First-principles data

Crystal & Space group & Case & Theory & Remark & Result \\
\hline
Al$_6$As$_5$Sb & P3m1 & biaxial ε$_∥$ = +1.5%, (0001) plane & PBEsol & - & E$_{strain}$ 4.736 meV per atom; ⟨σ$_∥$⟩ (tension positive) 2.110 GPa \\
As$_2$In$_7$Sb$_5$ & R3m & [11$\bar{2}$0] axis strained uniaxially by -0.75% & r²SCAN & - & E$_{strain}$ 0.316 meV per atom; stress along the uniaxial loading direction (positive for tension) -0.438 GPa \\
Bi$_2$O$_2$S & Pnnm & +1% strain along the [001] axis, no transverse cell relaxation & r²SCAN & - & E$_{strain}$ 0.830 meV per atom; stress along the uniaxial loading direction (positive for tension) 1.451 GPa \\
SSe$_2$ & C2 & ε$_{biax}$ = +1% in the (010) plane, all other strains zero & r²SCAN+rVV10 & doubtful: it relaxed to a cell whose proportions differ from the given one's by over 8% & E$_{strain}$ 1.252 meV per atom; ⟨σ$_∥$⟩ (tension positive) 0.747 GPa \\